Computed values

Task: estimate the r2SCAN (VASP, on a learned potential's structure, cutoff ev: 450, mesh ang: 45, semicore: True) result for a Σ13 coincidence site lattice boundary on the (510) plane in molybdenum.
Answer: GB energy 1.965 J m⁻²

Q: What does HSE06 (our DFT code, on a learned potential's structure, coarse mesh) give for a Σ11 (332) coincidence site lattice (CSL) boundary in Cu?
A: The GB energy is 0.609 J m⁻².